First-principles data

[r2SCAN on HSE06 geometries] 2H-aluminum nitride, pair made of a Hf substitutional on Al and a Sc substitutional on Al (HfAl–ScAl), charge -1, spin 1, about Cs symmetry, nucleus: N with 2 Al at 1.80 Å, 1 Hf at 2.05 Å and 1 Sc at 2.15 Å, 2.05 Å from the atom with the most spin (remark: in a test radical the isotropic part was over 25% off the all-electron value): isotropic hyperfine parameter A_iso of ¹⁴N = 0.59 MHz, dipolar hyperfine coupling T of ¹⁴N (A∥ = A_iso + 2T) = -0.87 MHz
[DD-PBE0 on HSE06 geometries] wurtzite gallium nitride (P63mc), pair made of a Be substitutional on Ga and an In substitutional on Ga (BeGa–InGa), charge 0, spin 1/2, about C1 symmetry, nucleus: N with 4 Ga at 1.95 to 1.96 Å, 2.98 Å from the atom with the most spin: isotropic hyperfine parameter A_iso of ¹⁴N = 3.70 MHz, dipolar hyperfine coupling T of ¹⁴N (A∥ = A_iso + 2T) = 2.68 MHz, ¹⁴N NQCC = 0.25 MHz, local spin population from Voronoi analysis = 0.047 electrons
[PBEsol on HSE06 geometries] c-boron nitride, Zn substitutional on B, charge +1, spin 1, about C3v symmetry, nucleus: N with 3 B at 1.52 to 1.54 Å and 1 Zn at 1.83 Å, with the most spin, mean of 3 alike: isotropic hyperfine parameter A_iso of ¹⁴N = 2.51 MHz, dipolar hyperfine coupling T of ¹⁴N (A∥ = A_iso + 2T) = 4.94 MHz, ¹⁴N NQCC = 0.20 MHz, local spin population from Voronoi analysis = 0.195 electrons
[r2SCAN on HSE06 geometries] beta-silicon nitride, Rh substitutional on Si (RhSi), charge 0, spin 1/2, about Cs symmetry, nucleus: N with 2 Si at 1.69 to 1.71 Å and 1 Rh at 1.95 Å, 1.95 Å from the atom with the most spin, mean of 2 alike (remark: in a test radical the isotropic part was over 25% off the all-electron value): isotropic hyperfine parameter A_iso of ¹⁴N = 9.43 MHz, dipolar hyperfine coupling T of ¹⁴N (A∥ = A_iso + 2T) = 5.85 MHz